CuNi$_{5}$B$_{6}$ (space group Cm, monoclinic) by DFT-PBEsol → Debye temperature derived from elastic moduli 560.6 K
Pd$_{3}$PtAs$_{8}$ (space group R$\bar{3}$, rhombohedral) by PET-OMAD-S (machine-learned potential) → formation energy -0.39 eV atom⁻¹
CsCo$_{2}$P$_{2}$ (space group I4/mmm, tetragonal), +1.6% [001] uniaxial strain by GAM → density of states within about 0.2 eV of the Fermi energy 0.641 states/eV per atom, ΔE vs. the undeformed cell 0.826 meV/atom, σ (uniaxial, tension positive) 1.038 GPa
Nb$_{4}$V$_{2}$CN$_{5}$ (space group P3m1, trigonal) by PET-OMAD-S (machine-learned potential) → formation energy -1.16 eV atom⁻¹
Ba$_{2}$BiTaO$_{6}$ (space group C2/m, monoclinic), biaxial ε$_{∥}$ = +3%, (100) plane by DFT (LDA) → average volume per atom 15.9 Å^3/atom
TiMoSi$_{2}$ (space group Pmn2$_{1}$, orthorhombic) by DFT (LDA) (remark: doubtful: the average over energy may be far from the value at the Fermi level itself, and can even change the other way) → density of states within about 0.2 eV of the Fermi energy 0.515 states/eV per atom
HfScAg$_{8}$ (space group P4/m, tetragonal) by MACE-MPA-0 (machine-learned potential) → average volume per atom 18.3 Å^3/atom
LaLu$_{2}$In$_{3}$ (space group P4/mmm, tetragonal) by PET-OMat-S (machine-learned potential) (remark: without LO-TO splitting) → top zone-centre optical mode 119 1/cm
YScGe$_{2}$O$_{7}$ (space group C2, monoclinic) by HSE06+BSE → n(589 nm) with excitonic effects 1.968
TiCuAl$_{4}$ (space group Amm2, orthorhombic) by SevenNet-l3i5 (machine-learned potential) → G$_{H}$ 24.23 GPa, Young's modulus E in the Hill approximation 67.21 GPa, polycrystalline Poisson's ratio ν (Hill average) 0.387, polycrystalline longitudinal sound velocity 5.730 km/s, transverse elastic wave velocity in the polycrystal 2.464 km/s, Debye temperature derived from elastic moduli 334.6 K
YHf$_{2}$ (space group R$\bar{3}$m, rhombohedral) by HISS+SOC → density of states within about 0.2 eV of the Fermi energy 0.594 states/eV per atom, mean magnitude of the group velocity on the Fermi surface 4.072 10⁵ m/s
In$_{3}$AlSb$_{2}$As$_{2}$ (space group R3m, rhombohedral), biaxial ε$_{∥}$ = +1.2%, (0001) plane by DFT (LDA) → theoretical band gap 0.00 eV